With DFT (PBE), we obtain for the (001) Ta2NbSi6 surface in C222, #21 (t_film = 19.7 Å) a D(E) averaged from about 0.2 eV below to about 0.2 eV above EF of 0.561 states/eV per atom.
With DFT (r2SCAN), we obtain for the (10-10) ZrTa2C3 surface in P-3m1, #164 (t_film = 5.5 Å) a D(E) averaged from about 0.2 eV below to about 0.2 eV above EF of 0.439 states/eV per atom.
Calculations on the (010) surface of SnSi2CGe2 in Cm (5.5 Å film) with DFT (PBE) yield a D(E) averaged from about 0.2 eV below to about 0.2 eV above EF of 0.331 states/eV per atom.
Calculations on the (0001) Ga surface in R-3m, #166 (t_film = 18.4 Å) with rev-vdW-DF2 yield a D(E) averaged from about 0.2 eV below to about 0.2 eV above EF of 0.410 states/eV per atom.
With WC, we obtain for the (001) rocksalt ScSb surface (t_film = 14.7 Å) a D(E) averaged from about 0.2 eV below to about 0.2 eV above EF of 0.181 states/eV per atom.
Calculations on Si2CGe in P3m1 with DFT (PBEsol) yield a D(E) averaged from about 0.2 eV below to about 0.2 eV above EF of 0.262 states/eV per atom.
Calculations on a thin film exposing the (0001) face of ReFe3 (~10 Å slab cut parallel to {0001} of the hexagonal parent structure, with Ir occupying the outermost Fe sites) with DFT (r2SCAN) (remark: doubtful) yield a D(E) averaged from about 0.2 eV below to about 0.2 eV above EF of 0.774 states/eV per atom.
With PBE+D3(BJ), we obtain for In2GaSb3 in P3m1, #156 (remark: doubtful) a D(E) averaged from about 0.2 eV below to about 0.2 eV above EF of 0.026 states/eV per atom.
With DFT-LDA, we obtain for the (10-10) MnZnSe2 surface in P-3m1, #164 (t_film = 9.8 Å) a D(E) averaged from about 0.2 eV below to about 0.2 eV above EF of 0.221 states/eV per atom, a spin polarization near the Fermi level of -9.34 % and a largest local spin magnetic moment μ_spin of 4.536 μB.
With DFT (PBEsol), we obtain for WGeSi in Cmcm, #63 a D(E) averaged from about 0.2 eV below to about 0.2 eV above EF of 0.163 states/eV per atom.
Calculations on the (110) TiAu4 surface in I4/m, #87 (t_film = 13.6 Å) with DFT (r2SCAN) yield a D(E) averaged from about 0.2 eV below to about 0.2 eV above EF of 0.465 states/eV per atom.
Calculations on a (11-20) film of CaMgSi (about 9 Å thick (on the ordered crystal's own axes)) with DFT (PBEsol) yield a D(E) averaged from about 0.2 eV below to about 0.2 eV above EF of 0.609 states/eV per atom.
Calculations on the (001) surface of CrSi in P213 (11.4 Å film) with DFT (PBEsol) (remark: doubtful) yield a D(E) averaged from about 0.2 eV below to about 0.2 eV above EF of 1.032 states/eV per atom.
With DFT (PBEsol), we obtain for the (100) LuNi2B2C surface in I4/mmm, #139 (t_film = 6.8 Å) a D(E) averaged from about 0.2 eV below to about 0.2 eV above EF of 0.481 states/eV per atom.
Calculations on the (110) surface of L10 FeNi in P4/mmm (3.5 Å film) with AM05 yield a D(E) averaged from about 0.2 eV below to about 0.2 eV above EF of 0.995 states/eV per atom, a spin polarization near the Fermi level of -64.32 % and a largest local spin magnetic moment μ_spin of 2.880 μB.
Calculations on the (11-20) MnCo surface in P-6m2, #187 (t_film = 4.9 Å) with DFT (PBEsol) (remark: doubtful) yield a D(E) averaged from about 0.2 eV below to about 0.2 eV above EF of 1.968 states/eV per atom.
With vdW-DF-C09, we obtain for ordered TiGe0.5Si1.5 in C2, #5 a D(E) averaged from about 0.2 eV below to about 0.2 eV above EF of 0.372 states/eV per atom.
Calculations on the (100) surface of NbTi in Cmmm (6.4 Å film) with DFT (PBE) yield a D(E) averaged from about 0.2 eV below to about 0.2 eV above EF of 1.386 states/eV per atom.
Calculations on the (001) ε-Ti2N surface in P4_2/mnm, #136 (t_film = 6.0 Å) with DFT (PBEsol) yield a D(E) averaged from about 0.2 eV below to about 0.2 eV above EF of 1.067 states/eV per atom.
With DFT (PBEsol), we obtain for TiMoN2 in P-3m1, #164 (remark: doubtful) a D(E) averaged from about 0.2 eV below to about 0.2 eV above EF of 0.266 states/eV per atom and a Fermi velocity averaged over the Fermi surface of 3.501 10⁵ m/s.
Calculations on a 2D slab of FeCl2 in R-3m, #166 (1 monolayer) with DFT (PBE) yield a D(E) averaged from about 0.2 eV below to about 0.2 eV above EF of 0.846 states/eV per atom, a spin polarization near the Fermi level of -100 % and a largest local spin magnetic moment μ_spin of 3.409 μB.
With DFT (r2SCAN), we obtain for the (0001) Pt3In2 surface in P6_3/mmc, #194 (t_film = 13.7 Å) (remark: doubtful) a D(E) averaged from about 0.2 eV below to about 0.2 eV above EF of 0.369 states/eV per atom.
With DFT-LDA, we obtain for PtNiSi in F-43m a D(E) averaged from about 0.2 eV below to about 0.2 eV above EF of 0.505 states/eV per atom and a Fermi velocity averaged over the Fermi surface of 5.669 10⁵ m/s.
With DFT-LDA, we obtain for the (110) surface of CoRh in P4/mmm (5.6 Å film) a D(E) averaged from about 0.2 eV below to about 0.2 eV above EF of 1.848 states/eV per atom, a spin polarization near the Fermi level of -22.04 % and a largest local spin magnetic moment μ_spin of 1.776 μB.
With DFT-LDA, we obtain for the (11-20) RuNiAl6 surface in P-6m2, #187 (t_film = 8.4 Å) a D(E) averaged from about 0.2 eV below to about 0.2 eV above EF of 0.343 states/eV per atom.
With DFT-LDA, we obtain for 2H-LaBr2 a D(E) averaged from about 0.2 eV below to about 0.2 eV above EF of 1.463 states/eV per atom.
Calculations on W2MoGeSi5 in Cm with DFT (r2SCAN) yield a D(E) averaged from about 0.2 eV below to about 0.2 eV above EF of 0.076 states/eV per atom.
Calculations on the (010) ordered Cs0.5Rb0.5 surface in P2_1/m, #11 (t_film = 8.4 Å) with DFT (PBE) (remark: doubtful: the k-mesh, or the interpolation on it, may be too coarse) yield a D(E) averaged from about 0.2 eV below to about 0.2 eV above EF of 0.723 states/eV per atom.
Calculations on a thin film exposing the (11-20) face of LuLa (thickness ≈ 11 Å, Sc substituted for the outermost La) with DFT-LDA yield a D(E) averaged from about 0.2 eV below to about 0.2 eV above EF of 1.901 states/eV per atom.
Calculations on the (010) TiSi surface in Cmmm, #65 (t_film = 12.7 Å) with DFT (PBE) yield a D(E) averaged from about 0.2 eV below to about 0.2 eV above EF of 0.678 states/eV per atom.
Calculations on the (001) surface of Ru in Fm-3m (15.1 Å film) with DFT (PBE) yield a D(E) averaged from about 0.2 eV below to about 0.2 eV above EF of 1.318 states/eV per atom.
With DFT (r2SCAN), we obtain for hcp Cu in P63/mmc a D(E) averaged from about 0.2 eV below to about 0.2 eV above EF of 0.304 states/eV per atom and a Fermi velocity averaged over the Fermi surface of 10.19 10⁵ m/s.